Simulation summary

TaCo2N3 [No. 36] / r2SCAN / formation energy: -0.40 eV atom⁻¹
Ti13S14 [No. 6] / r2SCAN / formation energy: -1.62 eV atom⁻¹